First-principles data

Within r2SCAN + harmonic transition-state theory on rescaled RPBE geometries and vibrations, B diffusing interstitially in cobalt metal (Co) (#194) (ferromagnetic, in the fastest direction, within the (001) plane) (remark: the same calculation in RPBE missed its lab check on diffusivities; this functional tends to overestimate metals' moments) is found to have a log10 of the diffusion coefficient in m²/s at 100 °C of -17.0, a log10 of the diffusion coefficient in m²/s at 400 °C of -12.0, a log10 of the diffusion coefficient in m²/s at 800 °C of -9.7, an activation energy for diffusion from the Arrhenius slope at 400 °C of 0.84 eV and a log₁₀[D₀/(m² s⁻¹)] at 400 °C of -5.7. Within B2GP-PLYP-D3(BJ)//ωB97X-D3(BJ), gaseous GeH2(NH2) (name: amidodihydridogermanium) (remark: not checked against measurements) is found to have an ionization energy without geometry relaxation of 7.72 eV, an IP_ad of 6.78 eV, a vertical electron affinity of 0.55 eV, an adiabatic EA of 1.31 eV and a vertical detachment energy (VDE) of the anion of 2.12 eV.